formula; symmetry; method; result
Mg2CuGa; Cmcm, No. 63; r2SCAN meta-GGA; "Cu quadrupolar coupling constant CQ (absolute value) 21.4 MHz; maximum copper nuclear quadrupole resonance (NQR) frequency 11.5 MHz; principal EFG component Vzz at the Ga site -4.62 ×10²¹ V/m²; ηQ(Ga) 0.77; Ga quadrupolar coupling constant CQ (absolute value) 19.1 MHz; maximum gallium nuclear quadrupole resonance (NQR) frequency 10.5 MHz"
CuCrS2; P3m1; r2SCAN meta-GGA; "Cr quadrupolar coupling constant CQ (absolute value) 3.20 MHz; maximum chromium nuclear quadrupole resonance (NQR) frequency 1.60 MHz"
Sc2MgIn9; P4/mmm, No. 123; r2SCAN meta-GGA; "Mg quadrupolar coupling constant CQ (absolute value) 1.33 MHz; maximum magnesium nuclear quadrupole resonance (NQR) frequency 0.399 MHz"
LaNb2Fe9; R-3m, No. 166; r2SCAN meta-GGA; "Nb quadrupolar coupling constant CQ (absolute value) 9.03 MHz; maximum niobium nuclear quadrupole resonance (NQR) frequency 1.51 MHz"
GdBiCu2O2Se2; P4mm, No. 99; r2SCAN meta-GGA; "Bi quadrupolar coupling constant CQ (absolute value) 134 MHz; maximum bismuth nuclear quadrupole resonance (NQR) frequency 22.4 MHz; principal EFG component Vzz at the Cu site 0.84 ×10²¹ V/m²; ηQ(Cu) 0.02; Cu quadrupolar coupling constant CQ (absolute value) 4.45 MHz; maximum copper nuclear quadrupole resonance (NQR) frequency 2.23 MHz"
CaTi4O9; P4/n, No. 85; r2SCAN meta-GGA; "Ti quadrupolar coupling constant CQ (absolute value) 29.0 MHz; maximum titanium nuclear quadrupole resonance (NQR) frequency 5.99 MHz"
HgCrCl3; R-3; r²SCAN+U+rVV10; "Cl quadrupolar coupling constant CQ (absolute value) 25.5 MHz; maximum chlorine nuclear quadrupole resonance (NQR) frequency 12.9 MHz"
CaNiIn; Pnma, No. 62; r2SCAN meta-GGA; "Ni quadrupolar coupling constant CQ (absolute value) 6.00 MHz; maximum nickel nuclear quadrupole resonance (NQR) frequency 3.08 MHz; principal EFG component Vzz at the In site -8.22 ×10²¹ V/m²; ηQ(In) 0.02; In quadrupolar coupling constant CQ (absolute value) 153 MHz; maximum indium nuclear quadrupole resonance (NQR) frequency 25.6 MHz"